First-principles data

r2SCAN run on monoclinic Sc6Sb5As in C2/m finished: ε_2 at 3 eV excluding the intraband (Drude) term = 14, ε_2 at 5 eV excluding the intraband (Drude) term = 7.3
r2SCAN run on tetragonal SrPd4In8 in I4/mmm finished: ε_2 at 3 eV excluding the intraband (Drude) term = 12, ε_2 at 5 eV excluding the intraband (Drude) term = 6.4
r2SCAN run on YNi5Ge2 in Immm finished: ε_2 at 3 eV excluding the intraband (Drude) term = 8.8, ε_2 at 5 eV excluding the intraband (Drude) term = 6.8
r2SCAN run on cubic TiTaCrRh in F-43m finished: ε_2 at 0.5 eV excluding the intraband (Drude) term = 45, ε_2 at 0.75 eV excluding the intraband (Drude) term = 58, ε_2 at 1 eV excluding the intraband (Drude) term = 44, ε_2 at 1.25 eV excluding the intraband (Drude) term = 54, ε_2 at 1.5 eV excluding the intraband (Drude) term = 36, ε_2 at 2 eV excluding the intraband (Drude) term = 46